DFT results

hcp-Ru STGB (11-23)[1-100] with Co solute, solute coverage of one atom per 0.83 nm² / RPBE (remark: the same calculation in r2SCAN missed its lab check) / E_seg,min (from a bulk Ru substitutional site, negative if bound) -0.25 eV
Al segregant at the N-terminated Ru(0001)/TiN(111) coincidence interface, area per solute 1.01 nm², supercell with 16:13 surface cells, rotation angle 13.9°, in-plane strains in TiN of 0.3% and 0.3% / r2SCAN meta-GGA (remark: not checked against measurements; an idealized interface, with no sites tried inside the TiN) / E_seg,min (from a bulk Ru substitutional site, negative if bound) -0.86 eV